Simulation summary

Within PBE0@PBE, the (100) facet of GeSiN2O [P2_1] (thickness t = 14.4 Å) is found to have a valence band maximum below the vacuum level of 8.2 eV.

Within GGA-PBEsol, the (11-20) surface of Sc3AlN4 [R-3m] (6.2 Å film) is found to have a valence band maximum below the vacuum level of 3.7 eV.

Within PBE+D3(BJ), a sheet of BiSbSe2Te [R3m] (1 layer) is found to have a valence band maximum below the vacuum level of 5.6 eV.

Within PBE+D3(BJ), the (0001) facet of ordered Sn0.5Ge0.5 [R-3m] (H-terminated 14.1 Å slab) is found to have a valence band maximum below the vacuum level of 4.6 eV.